Calculated properties

[BEEF-vdW] Ge1 Si1 (P3m1, No. 156): computed Eg = 0.6 eV [expt.: Si0.5Ge0.5 (alloy, amorphous): optical gap 1.45 eV (film, hydrogenated a-Si,Ge:H, about 50 at.% Ge, glow discharge, Tauc plot)]
[GAM] Al7 Co5 (Amm2, No. 38), +1.5% [100]/[010] shear strain: computed Eg = 0.0 eV